Compound & Space group & Method & Result \\
\hline
triclinic Ag₂Cr₃TaS₈ & P1 & r2SCAN meta-GGA & band centre from the valence band top (filled shells, S 3p) -3.06 eV \\
triclinic As₂Se₂Cl & P-1 & r2SCAN+rVV10 & band centre from the valence band top (filled shells, Cl 3p) -3.13 eV \\
monoclinic LiCeIBr₄ & C2/m & r2SCAN+rVV10 & band centre from the valence band top (filled shells, Br 4p) -1.59 eV \\
monoclinic RbCrP₂Se₄S₃ & C2 & r2SCAN+rVV10 & band centre from the valence band top (filled shells, Se 4p) -2.21 eV; electrons per atom (filled shells, S 3p) 4.5; band centre from the valence band top (filled shells, S 3p) -3.01 eV \\
CsSrLaBr6 & P-31c & r2SCAN+rVV10 & band centre from the valence band top (filled shells, Br 4p) -0.73 eV \\
NaGaSeS & I212121 & r2SCAN+rVV10 & band centre from the valence band top (filled shells, S 3p) -1.96 eV \\
monoclinic KBiCl₄ & C2/c & r2SCAN+rVV10 & band centre from the valence band top (filled shells, Cl 3p) -1.52 eV \\
orthorhombic CsCaInSe₃ & Cmcm & r2SCAN+rVV10 & band centre from the valence band top (filled shells, Se 4p) -1.47 eV \\
tetragonal CuAl₅Te₈ & P-42m & r2SCAN+rVV10 & band centre from the valence band top (filled shells, Te 5p) -3.04 eV \\
monoclinic K₃Sr₂US₆ & C2/m & r2SCAN+rVV10 & band centre from the valence band top (filled shells, S 3p) -1.63 eV \\
Ba2NpS4 & Pbam & r2SCAN+rVV10 & band centre from the valence band top (filled shells, S 3p) -1.90 eV \\
trigonal KNaTeBr₆ & P312 & r2SCAN+rVV10 & band centre from the valence band top (filled shells, Br 4p) -1.28 eV \\